First-principles data

Within ωB97X-D3(BJ), gaseous MoFCl3⁻ (quartet, anion of: trichlorofluoromolybdenum) is found to have a largest Cl–Mo–F bond angle of 123 deg.

gaseous MoFCl4⁺ (singlet, cation of: tetrachlorofluoromolybdenum) was studied in ωB97X-D3(BJ), where its largest Cl–Mo–F bond angle equals 180 deg.

Within ωB97X-D3(BJ), gaseous MoFCl5⁺ (doublet, cation of: pentachlorofluoromolybdenum) is found to have a largest Cl–Mo–F bond angle of 169 deg.

gaseous MoF3Cl3⁻ (doublet, anion of: trichlorotrifluoromolybdenum) was studied in ωB97X-D3(BJ), where its largest Cl–Mo–F bond angle equals 180 deg, its smallest F–Mo–F bond angle equals 90 deg and its θ_max(F–Mo–F) equals 180 deg.